Computed values

According to HSE06 hybrid DFT, W on Hf's site next to Y on Zr's site in HfZrO4 in Pc (polar orthorhombic phase, Hf and Zr in alternate (001) planes, charge -1, spin 1, about C1 symmetry, nucleus: Hf with 7 O at 2.03 to 2.26 Å, 3.48 Å from the atom with the most spin) (remark: hardly checked against measurements for such a metal; the isotropic part lacks core polarization) has an isotropic component of the ¹⁷⁷Hf hyperfine tensor of 5.71 MHz and an axial part (A∥ − A_iso)/2 of the ¹⁷⁷Hf hyperfine tensor of 0.27 MHz.

At the r2SCAN meta-GGA level, the C54 TiSi₂ (131) twin boundary with Mo substituting for Ti (1.37 solute atoms per nm², with a the shortest axis and c the longest) (remark: the solute's site lies off the boundary plane) shows a min. Mo-Si interatomic distance, d_min of 2.54 Å, a min. Mo-Ti interatomic distance, d_min of 3.16 Å, a net atomic charge of the Mo solute from Bader analysis of 0.23 e and an increase in normal expansion over the pure, solute-free grain boundary of -0.02 Å.

At the r2SCAN+rVV10 level, the reaction Mo(CO)2* → Mo(CO)2(g) at the added Mo atom (originally bonded to 4 Mo) on (110) surface of molybdenum with one adatom (1.75 nm² cell) (remark: not checked against measurements; a state may be metastable) shows an E_des of the etch product of 7.38 eV.

At the r2SCAN meta-GGA level, an O vacancy with added H near the interface of amorphous Al2O3 on amorphous SiO2 (1.2 Å into the amorphous Al2O3 from interface 2) (remark: one site in one model; a lower structure may be missing; the passivant doesn't stay bonded at the defect; includes a wider rearrangement of the stack; an unsure charge correction; not checked against measurements) shows a binding energy of H relative to a free H atom (positive if bound), Fermi level at the VBM of amorphous Al₂O₃ of 3.63 eV.

At the harmonic transition-state theory on rev-vdW-DF2 level, the reaction SiH3Cl* → SiH3* + Cl* on Ni/Si-terminated NiSi(111) precovered with 1.9 (EtCp) per nm² (1.54 nm² cell) (remark: this method missed its lab check on clean surfaces' barriers; an adsorbed state may be short-lived) shows a log10 of the forward rate constant in s⁻¹ at 200 °C of 10.2, a log10 of the forward rate constant in s⁻¹ at 300 °C of 10.5 and a log10 of the forward rate constant in s⁻¹ at 400 °C of 10.8.

At the ωB97M-V/SMD//B3LYP-D4 level, the first intermediate in the aqueous cleavage of the Si-Si bond of Si(OH)3-Si(SiH3)2GeH3 (a cluster model of SiGe) by HF (3 further explicit waters, etchant at 1 mol/L, associative path; at this point: adduct) shows a Wiberg bond index of the Si–Si bond to the leaving group of 0.83, an intrinsic atomic orbital (IAO) charge on the Si center of 1.60 e, a charge of the departing Si atom in the intrinsic atomic orbital basis of -0.23 e and a Wiberg bond index of the newly formed Si–F bond of 0.46.

According to r2SCAN meta-GGA, ZnTe (F-43m) with Br on 6.25% of the Te sites (1.1×10²¹ cm⁻³) (periodic array of neutral dopants, at the undoped r2SCAN+rVV10 lattice, site symmetry -43m) (remark: not checked against measurements) has a mean nearest-neighbour distance of bromine of 2.706 Å, an off-centre displacement of bromine of 0.00 Å and an average nearest-neighbor distance of the replaced atom in the undoped crystal of 2.633 Å.

At the ωB97M-V/SMD//B3LYP-D4 level, aqueous-phase Si-N cleavage by HF + H₃PO₄ in Si(OH)₂F-NHSiH₃ (SiN cluster model) (3 further explicit waters, etchant at 1 mol/L, its parts already together, associative path) (remark: this method missed its lab check; the change with temperature is unreliable; ωB97M-V's Si-N barriers are far below those from measured etch rates) shows an effective activation Gibbs energy at 80 °C (maximum rise above the lowest preceding minimum, reactants included) of 63.4 kJ/mol, a per-bond log10 TST rate (rate in s⁻¹) for 1 M preassociated etchant at T = 80 °C of 3.5, an effective activation Gibbs energy at 160 °C (maximum rise above the lowest preceding minimum, reactants included) of 82.1 kJ/mol and a per-bond log10 TST rate (rate in s⁻¹) for 1 M preassociated etchant at T = 160 °C of 3.1.

At the DD-PBE0 level, H_i in a-In-Sn-O (In:Sn = 5:1) (remark: a learned potential made the glass; not checked against measurements; some of its traps are shallow in r2SCAN, and may ionise in a larger cell) shows a σ[E(OH + 2 adjacent trapped e⁻) − E(hydride)] across sites for q = -1 of 0.48 eV.

According to ωB97M-V/C-PCM//B3LYP-D4, Ge–Si bond oxidation by aqueous H₂O₂/NH₃ in the GeH₂(OH)-SiH₃ cluster model of SiGe (3 further explicit waters, etchant at 1 mol/L, its parts already together, multistep oxidation) (remark: this method missed its lab check; ωB97M-V's barriers for Ge and SiGe are far above those from measured etch rates) has an effective activation Gibbs energy at 25 °C (maximum rise above the lowest preceding minimum, reactants included) of 64.5 kJ/mol and a per-bond log10 TST rate (rate in s⁻¹) for 1 M preassociated etchant at T = 25 °C of 1.5.

At the HSE06 hybrid DFT level, B on N's site next to Mg on B's site in h-BN in P63/mmc (at the measured lattice, charge 0, spin 1/2, about C1 symmetry, nucleus: N with 3 B at 1.45 Å, 3.09 Å from the atom with the most spin) shows a ¹⁴N HFC principal value A_ii (lowest in magnitude) of 2.69 MHz, a ¹⁴N principal hyperfine coupling constant (middle by magnitude) of 2.76 MHz, a largest-magnitude principal value of the ¹⁴N hyperfine tensor of 6.07 MHz and a core contribution to A_iso(¹⁴N) of -0.95 MHz.

At the r2SCAN meta-GGA level, Si₂N₂O in Cmc2₁, #36 (sinoite structure, axes c < b < a, in tension along [100], other stresses relaxed) (remark: not checked against measurements; in r2SCAN an instability sets in before the peak) shows an engineering tensile strain at peak stress of 32.5 %.

At the r2SCAN+rVV10 level, Ruddlesden-Popper-type Sr₄Ti₃O₁₀ with lead substituting for 1 of the strontium atoms in 2 formula units (stress-free, space group P1, the ideal Ruddlesden-Popper cell's axes a ≤ b) (remark: not checked against measurements; includes local shifts around the defects) shows a mean polar off-centring of titanium along the a axis of 0.000 Å, an avg. Ti polar shift ∥ b of 0.034 Å and an average c-axis polar displacement of titanium atoms of 0.006 Å.

According to HSE06 ΔSCF on r2SCAN geometries, an In atom (neighbours O at 2.05, 2.09, 2.10, 2.14 and 2.40 Å; nearest metal Zn at 2.95 Å; 3.5 Å from the defect) at interstitial H (charge +1; as a hydroxyl; nearest metals Zn at 2.4 Å, In at 2.6 Å, In at 2.8 Å, In at 2.8 Å and In at 3.4 Å) in amorphous indium zinc oxide with an atomic In:Zn ratio of 2:1 (remark: not checked against measurements; a learned potential made the glass; includes a lasting rearrangement of the glass; without the cell's charged background, about 0.2 eV higher per unit of positive charge) has an In 3d core-level binding energy shift relative to the In average in the defect-free film of 0.20 eV.

According to r2SCAN+rVV10, the 6-cation-layer free-standing (0001) slab of hexagonal wurtzite AlN (P63mc) (2×2 cell, with 1 × (OH⁻ added on the positive face and H⁺ added on the negative face) per 33 Å² cell) (remark: not checked against measurements; it may have no barrier to the lower form; only metastable) has a vertical distance from cation layer 1 to cation layer 2, counted from the surface with positive bound charge of 2.451 Å, a vertical distance from cation layer 2 to cation layer 3, counted from the surface with positive bound charge of 2.594 Å, a vertical distance from cation layer 3 to cation layer 4, counted from the surface with positive bound charge of 2.322 Å, a vertical distance from cation layer 4 to cation layer 5, counted from the surface with positive bound charge of 2.380 Å and a vertical distance from cation layer 5 to cation layer 6, counted from the surface with positive bound charge of 2.286 Å.

At the r2SCAN on r2SCAN+rVV10 geometries level, an m-Hf₀.₅Zr₀.₅O₂ (001) slab in vacuum (P21/c, 6 cation layers) (Hf and Zr in alternate planes, 2×1 cell, bare, doped with 2 Nd for Hf and 1 O vacancy per 53 Å² cell, dopants in the outermost cation layer at the face with the lower vacuum level before doping) (remark: not checked against measurements; includes a lasting rearrangement of the host) shows a Nd incorporation energy from hexagonal Nd₂O₃ with monoclinic HfO₂ formed of -0.490 eV per Nd and a doping-induced change in the work function difference between faces (initially higher vacuum-level face minus initially lower) of 1.44 eV.

At the rev-vdW-DF2 level, an antiparallel bilayer of GaSe-type AlS on GaS in AbbA CbbC stacking (sites lettered from the bottom, anions in capitals, strained to a common lattice) (remark: not checked against measurements) shows a relative energy with respect to AbbA BaaB stacking of 0.84 meV per unit cell, a spacing of the atomic planes bounding the van der Waals gap of 3.146 Å, a potential step ΔV (upper minus lower vacuum) of 43.4 mV, an interlayer shear mode (SM) frequency for rigid layers of 18.2 cm^-1 and a rigid-layer breathing mode frequency of 34.2 cm^-1.

At the r2SCAN meta-GGA level, an O atom (bonded to 3 In and 1 Ga at 1.88 to 2.55 Å) in amorphous indium gallium oxide with an atomic In:Ga ratio of 2:1 (defect-free, quenched sample 7) (remark: such values missed their lab check; a learned potential made the glass) shows a ¹⁷O NMR quadrupolar coupling parameter C_Q of -2.80 MHz and an EFG tensor asymmetry of 0.54.

According to binary-encounter-Bethe (BEB) theory on G0W0 levels//ωB97X-D3(BJ), gaseous YOF (name: fluorooxoyttrium) (remark: not checked against measurements) has a k_ion (Maxwellian electrons, k_BT = 2 eV) of 4e-16 m³/s, a k_ion (Maxwellian electrons, k_BT = 3 eV) of 2.7e-15 m³/s, a k_ion (Maxwellian electrons, k_BT = 5 eV) of 1.4e-14 m³/s and a k_ion (Maxwellian electrons, k_BT = 10 eV) of 6.4e-14 m³/s.

According to HISS, substitutional carbon (C_O) with additional fluorine near the a-Al₂O₃/a-InGaZnO₄ heterointerface (2.8 Å into the amorphous InGaZnO4 from interface 1) (remark: one site in one model; shallow levels aren't counted; includes a wider rearrangement of the stack) has a thermodynamically stable charge state with E_F at the valence band maximum of amorphous InGaZnO₄ of 5 e.

At the ωB97X-D3(BJ) level, an intermediate of the gas-phase silylation Pt(acac)2 + SiHCl3 → Pt(SiCl3)(acac) + Hacac (singlet, whose only reacting bonds are the old Pt-O and the new Pt-Si; Hacac: acetylacetone (enol), acac: acetylacetonate) shows a relative entropy at 298 K and 1 bar (vs. separated reactants) of -163.2 J/(mol K), a bond length d_Pt–H of the additional bond between the two reacting species of 1.54 Å, a Mayer bond order (MBO) of the additional Pt–H bond linking the reactants of 0.87 and a Hirshfeld fragment charge (first reactant) of 0.17 e.

According to RPBE//rev-vdW-DF2, CH₃CC(ads) → CH₂CC(ads) + H(ads) on CoSi₂(110) with mixed Co/Si termination (remark: not checked against measurements) has a Δ_rE for separately adsorbed species of 0.42 eV.

At the DFT (PBEsol) level, the band of the bend of CH bonded to two C (mixed with the rock of CH3 bonded to O; the 2nd highest in wavenumber of 8 such; 2 modes per cell) at the reacting site after the step O-H* + SiPh(OMe)3 → O-SiPh(OMe)2* + MeOH on α-cristobalite SiO2(101) with 4.9 single silanols per nm² (1.6 nm² cell) (remark: not checked against measurements; another conformer than in r2SCAN+rVV10; the product may have lower forms; rough, from few k-points) shows an in-plane IR intensity per cell (x + y) of 45 km/mol.

At the rev-vdW-DF2//r2SCAN+rVV10 level, the clean Ru(10-10) surface after uptake of 1.1 N atoms/nm² (0.92 nm² cell) (remark: r2SCAN+rVV10 missed its lab check on level shifts; r2SCAN+rVV10's magnetism here may be an artefact) shows a vacuum level relative to the Fermi level of 5.16 eV and a work function change relative to the unmodified surface of 0.14 eV.

According to harmonic transition-state theory on RPBE//rev-vdW-DF2, Ir(hfac)(CO)₂* → Ir(hfac)(CO)* + CO* on Ir(111) + 11.2 Al/nm² (1.61 nm² cell, hfac: hexafluoroacetylacetonate) (remark: the surface itself rearranges; it may split as it lands; the search may have missed a lower arrangement of the layer; may be too fast, as any rise to the separated fragments isn't counted) has a log10 of the forward rate constant in s⁻¹ at 200 °C of 1.1, a log10 of the forward rate constant in s⁻¹ at 300 °C of 3.1 and a log10 of the forward rate constant in s⁻¹ at 400 °C of 4.5.

At the B2GP-PLYP-D3(BJ)//ωB97X-D3(BJ) level, the gas-phase dissociative electron attachment e⁻ + Si(OMe)3(dmp) → Si(OMe)2(dmp) + OCH3⁻ (dmp: 3-dimethylaminopropyl) (remark: not checked against measurements) shows a thermochemical onset at 0 K of 3.60 eV.

At the HSE06 hybrid DFT level, the Ge_Si-B_C associate in 4H-SiC (in its lowest form at each charge) (remark: not checked against measurements) shows a (0/-1) CTL above the VBM of 0.70 eV, a pressure coefficient of the energy separation from the VBM up to the (0/-1) level of 3 meV/GPa and a linear pressure coefficient of E_CBM − ε(0/-1) of -1 meV/GPa.

At the r2SCAN on r2SCAN+rVV10 geometries level, a freestanding ZrO₂ membrane with (100) faces and 6 cation layers, derived from the polar oIII polymorph (Pca2_1) (polar axis c, with 1 HF taken up on each face per 26 Å² cell) (remark: not checked against measurements; the bare film is only metastable) shows an E_ads per HF on the clean slab (negative if exothermic) of -2.331 eV.

At the rev-vdW-DF2 level, free-standing 2H-WSe₂ monolayer with Lu at the W site (remark: such values missed their lab check) shows a (+1/0) CTL above the VBM of -0.19 eV, a (+1/0) CTL below the CBM of 1.79 eV, a vacuum-referenced (+1/0) charge transition level of -5.50 eV, a (0/-1) CTL above the VBM of 0.64 eV, a (0/-1) CTL below the CBM of 0.96 eV and a vacuum-referenced (0/-1) charge transition level of -4.67 eV.

According to HSE06 hybrid DFT, the Va_O-N_O associate in β-Ga₂O₃ in C2/m, #12 (on the O site with 3 Ga neighbours at a mean 1.91 Å and the O site with 4 Ga neighbours at a mean 2.01 Å, net spin 0 μB at charge +1 and 1 μB at charge 0, in a metastable form at charge +1) (remark: one charge is never the lowest (negative U); one vibration describes it poorly; from an extrapolated curve; such barriers missed their lab check, and real ones can be far lower) has a classical electron trapping barrier from configuration-coordinate potential energy curves, defect charge +1 before capture of 0.39 eV and an electron capture barrier from Marcus theory (initial charge state +1) of 0.25 eV.

According to r2SCAN meta-GGA, Ti substituting for Sc at the coincidence interface of Al3Sc(111) with Ti-terminated TiN(111) (most stable site, one solute atom per 0.87 nm², matched at 1:4 surface cells, rotated by 0°, TiN strained by -3.4% and -3.4%) (remark: an idealized interface, with no sites tried inside the TiN) has a distance between the titanium solute and its closest aluminum neighbor of 2.79 Å, a distance from the Ti solute to the nearest Ti atom of 2.96 Å, a Hirshfeld magnetic moment of the Ti solute of 0.00 μ_B and a Voronoi volume of the Ti solute of 16.7 Å^3.

According to RPBE//r2SCAN+rVV10, the reaction F(g) → F(surface) on clean Au(111) surface after uptake of 4.6 F atoms/nm² (0.87 nm² cell) (remark: r2SCAN+rVV10 missed its lab check) has a ΔE_r averaged over coverage from 0 to this value of -2.27 eV.